Formula; Case; Theory; Remark; Result
TaN(100) (cubic, clean, distorted); "surface Ta atom (bonded to 5 N, and to F of the adsorbate; 0.7 Å below the adsorbate-free surface's top heavy atom; one of 4 alike) beside reacted octafluorocyclobutane (split into C4F6 (on Ta) and 2 × F (on Ta)), coverage 0.65 per nm²"; r²SCAN on r²SCAN+rVV10 geometries; "the thin slab distorts; the surface is metastable, as it has a lower form; other products may be lower"; "ground-state QTAIM charge of Ta 1.93 e; Bader atomic charge q(Ta) in the core-hole final state, hole charge counted 1.45 e; spread of initial-state Ta 4f7/2 binding-energy shifts over like sites (maximum minus minimum) 0.15 eV"
individual Mo atom on a free-standing 1H-WSe2 monolayer in which O occupies one Se site of the upper Se plane; -; HSE06+rVV10 on r²SCAN+rVV10 geometries; "the same calculation in r2SCAN+rVV10 missed its lab check; a lower state that displaces an atom of the sheet isn't counted"; "binding strength at the deepest site, measured from the isolated atom (positive if bound) 1.63 eV; energy at the global minimum site vs. adatom on the pristine sheet -0.87 eV"
magnesium at the coincidence interface joining the (111) face of copper to the tantalum-terminated (0001) face of trigonal Ta2N; one solute atom per 0.72 nm², matched at 13:9 surface cells, rotated by 13.9°, Ta2N strained by -1.2% and -1.2%; PBEsol; "not checked against measurements; an idealized interface, with no sites tried inside the Ta2N"; E_seg,min (from a bulk Cu substitutional site, negative if bound) -0.14 eV
Ga2O3 in the amorphous state; "O atom (neighbours Ga at 1.87 Å (which has 3 O), Ga at 1.87 Å (4 O), Ga at 1.94 Å (5 O); 2.42 Å from the defect) at an O vacancy (charge 0; the missing O was bonded to 3 Ga; nearest metals Ga at 1.3 Å, Ga at 1.7 Å, Ga at 3.0 Å, Ga at 3.2 Å and Ga at 3.3 Å), 1 eV broadening, energy scale calibrated to ZnO's measured peak"; r²SCAN with a full core hole; "not checked against measurements; a learned potential made the glass; includes a lasting rearrangement of the glass"; "O K-edge XAS peak cross-section (1st of 4 peaks) 1.06 Mb; O K-edge XAS peak cross-section (peak 2 of 4) 0.80 Mb; photoabsorption cross-section σ at the 3rd of 4 O K-edge peaks 0.81 Mb; O K-edge absorption cross section at the 4th of 4 peaks 0.49 Mb"